DFT results

| Compound | Space group | System | Method | Remark | Result |
|---|---|---|---|---|---|
| BaHf(BO3)2 | R-3c | - | PBE0 | - | formation energy from the elements -3.1 eV atom⁻¹ |
| MgMn2Rh2P4 | P21/m | - | r2SCAN | the magnetic order is undecided | magnetization M 0.4 μB/atom |
| Sc16RhGa6Al9 | Fm-3m | - | r2SCAN | - | magnetization M 0.0 μB/atom |
| Fe3CoSb4 | P2/m | - | r2SCAN | - | magnetization M 0.0 μB/atom |
| Be15Al4O21 | Cm | gap: HSE06, wavelength: 150, thickness: 500 | r2SCAN with independent particles and HSE06's gap, at 150 nm | - | refractive index at 150 nm (for photon energies below the direct gap) 1.91; birefringence at 150 nm (if below the direct band gap) 0.018 |
| Ba2Sr2BeO5 | Cmcm | - | r2SCAN | - | calculated E_g 3.1 eV |
| Hf2Si | Pnma | - | r2SCAN | - | magnetization M 0.0 μB/atom |
| SrAgAl | Pnnm | - | r2SCAN | - | magnetization M 0.0 μB/atom |